C14H14O4 in P-1 by r2SCAN+rVV10 -> cell volume per atom 9 Å^3/atom
Sc$_{11}$Pd$_4$Al$_9$ in Cmmm by r2SCAN -> cell volume per atom 19 Å^3/atom
C$_6$H$_{10}$Cl$_4$CuN$_8$ in P2$_1$/c by r2SCAN+rVV10 shifted to the HSE06 gap -> refractive index at 589 nm at 9° to the c axis 1.68, 589 nm index of refraction with vibration direction approximately normal to (100) 1.76, n$_b$(589 nm) 1.84
AgZn$_7$Al$_4$ in P$\bar{3}$m1 by r2SCAN -> modulus of rigidity 36.2 GPa, Young's modulus E 95.9 GPa, Poisson ratio (ν) 0.32, crystallographic density D$_x$ 6.13 g/cc, bulk modulus of elasticity 89.5 GPa, universal elastic anisotropy index 0.61
CoMn$_2$S$_4$ in Fd$\bar{3}$m by r2SCAN -> density of states at the Fermi energy 0.34 per eV per atom
SrMg$_5$Ni$_2$ in Immm by r2SCAN -> absorptive part of the interband relative permittivity at 0.5 eV 93, absorptive part of the interband relative permittivity at 0.75 eV 44, absorptive part of the interband relative permittivity at 1 eV 28, absorptive part of the interband relative permittivity at 1.25 eV 22, absorptive part of the interband relative permittivity at 1.5 eV 15, absorptive part of the interband relative permittivity at 2 eV 17
Rb$_3$Y$_3$NpTe$_8$ in R$\bar{3}$m by HSE06 -> calculated electronic band gap 1.3 eV
Hf$_5$CoZn$_4$ in P4/mmm by r2SCAN -> ρ × λ (worst axis) 35.4 ×10⁻¹⁶ Ω m², current spin polarization 12 %
Sr$_2$PdRhN$_2$ in Pmmm by r2SCAN -> second-order elastic constant C$_{44}$ 35.9 GPa, second-order elastic constant C$_{55}$ 31.1 GPa, second-order elastic constant C$_{66}$ 25.3 GPa
K$_2$CaPuO$_6$ in Fm$\bar{3}$m by r2SCAN shifted to the HSE06 gap -> zero-frequency electronic refractive index 2.04, electronic part of the relative permittivity (ε$_{el}$) 4.16, refractive index at a wavelength of 589 nm 2.15, direct-transition absorption onset at α = 1 × 10⁴ cm⁻¹ 3.51 eV, calculated energy difference ΔE (absorption onset minus band gap) 1.05 eV, direct-transition absorption onset at α = 10 × 10⁴ cm⁻¹ 3.55 eV
PdSBr$_2$ in P$\bar{1}$ by r2SCAN + SOC -> hole-band spin splitting 0.00 meV, spin-splitting coefficient α$_{VB}$ 0.00 eV Å, spin splitting Δ$_{CB}$ 0.00 meV, linear spin-splitting coefficient of the conduction band 0.00 eV Å
Ti5Pd4Zn in Pmmm by r2SCAN -> magnetic moment per atom 0.0 μ_B/atom
PdAl$_4$Ge in I4$_1$/amd by r2SCAN -> Pd 4d contribution to N(E$_F$) in states per eV per Pd atom 0.10, Al 3p contribution to N(E$_F$) in states per eV per Al atom 0.12, Ge 4s contribution to N(E$_F$) in states per eV per Ge atom 0.015, Ge 4p contribution to N(E$_F$) in states per eV per Ge atom 0.18
HfNi$_2$Al$_5$ in I4/mmm by r2SCAN -> bulk modulus B 135 GPa
Sr$_2$Pd$_4$Sn$_3$Sb in P$\bar{4}$m2 by r2SCAN -> energy width ΔE of the hyperbolic window 0.00 eV, average interband contribution to Im(ε) in the 800–2500 nm range 36
NaRu$_2$(P$_2$O$_7$)$_2$ in P$\bar{1}$ by HSE06 -> calculated electronic band gap 0.0 eV
RbTlFeCl5 in C2/c by r2SCAN+U+rVV10 -> magnitude of the Fe spin magnetic moment with spin-orbit coupling 3.88 μ_B
Mg$_2$NiRh in P4/mmm by r2SCAN -> second-order elastic constant C$_{11}$ 204 GPa, second-order elastic constant C$_{12}$ 50.8 GPa, second-order elastic constant C$_{13}$ 88.1 GPa, second-order elastic constant C$_{33}$ 167 GPa, second-order elastic constant C$_{44}$ 82.6 GPa, second-order elastic constant C$_{66}$ 45.7 GPa
CsAlSbH in R3m by r2SCAN+rVV10 -> hydrostatic pressure coefficient of the energy gap -20.5 meV/GPa, calculated slope of E$_g$ versus the natural logarithm of volume 0.59 eV, calculated slope of the minimum direct gap vs. ln(V/V$_0$) -4.76 eV, bulk modulus of elasticity 28.9 GPa
Sc$_2$Rh$_3$Si in P6$_3$/mmc by r2SCAN -> minimum rhodium–silicon bond distance d$_{min}$ 2.45 Å, minimum scandium–rhodium bond distance d$_{min}$ 2.78 Å
Na4LiCuF8 in Cmmm by r2SCAN -> energy above hull (E$_{hull}$) 36 meV atom⁻¹, crystal binding energy relative to isolated atoms 3.85 eV/atom, crystallographic density D$_x$ 2.84 g/cc
BaZnGa$_2$ in R$\bar{3}$m by r2SCAN -> mean atoms-in-molecules (AIM) charge on Ba 1.18 e, mean atoms-in-molecules (AIM) charge on Zn -0.23 e, mean atoms-in-molecules (AIM) charge on Ga -0.48 e
La$_2$InO$_2$ in I4/mmm by HSE06 -> calculated electronic band gap 0.1 eV
(H$_3$O)Br·2H$_2$O in P1 by HSE06 -> calculated minimum direct band gap 5.34 eV, calculated band gap with SOC 5.28 eV
Ca$_2$O(SO$_4$) in C2/m by r2SCAN + SOC -> r2SCAN band gap with spin-orbit coupling 4.02 eV
CaY$_2$ in P$\bar{3}$m1 by r2SCAN -> energy width ΔE of the hyperbolic window 0.00 eV, average interband contribution to Im(ε) in the 800–2500 nm range 31
C11H14N2O4 in P21 by r2SCAN+rVV10 -> second-order elastic constant C$_{46}$ -4.1 GPa
CeErS3 in P21/m by r2SCAN -> total magnetization excluding the 4f moments of erbium 1 μB per formula unit, magnetization excluding the Er 4f moments 0.10 T
Ag$_3$NbF$_8$ in C222 by HSE06 -> calculated electronic band gap 3.0 eV
KLiCoCl$_4$ in P2$_1$/m by r2SCAN+U+rVV10 shifted to the HSE06 gap -> zero-frequency electronic refractive index 1.66, electronic part of the relative permittivity (ε$_{el}$) 2.75, refractive index at a wavelength of 589 nm 1.68, long-wavelength birefringence 0.035, birefringence at a wavelength of 589 nm 0.038, V$_d$ 42
MnGa$_2$Se$_2$S$_2$ in C2 by r2SCAN -> Mn 3d orbital occupancy per atom 5.3, Mn 3d-band center vs. VBM (occupied states) -2.45 eV, Ga 4s orbital occupancy per atom 1.0, Ga 4s-band center vs. VBM (occupied states) -7.37 eV, Ga 4p orbital occupancy per atom 1.7, Se 4p orbital occupancy per atom 4.6
PuNBr in P4/nmm by r2SCAN+rVV10 -> VBM offset between the two spin channels 1.33 eV, opposite-spin CBM relative to the overall CBM 1.21 eV